Simulation summary

crystal; system; functional; remark; ⁷¹Ga quadrupole coupling constant (C_Q) [MHz]
low-density amorphous InGaZnO₄ (5.53 g/cm³); Ga atom (bonded to 4 O at 1.80 to 1.88 Å), melt-quench model no. 1, without defects; LAK on r2SCAN geometries; "such values missed their lab check; a learned potential made the glass"; -10.4